DFT results

ordered Sr1.25Ca0.75Ni (P1) was studied in vdW-DF-cx (remark: doubtful: it includes the strain energy of another functional's geometry), where its energy relative to the composition-weighted average of Ca2Ni and Sr2Ni in their C2/m forms equals 0.726 meV per atom.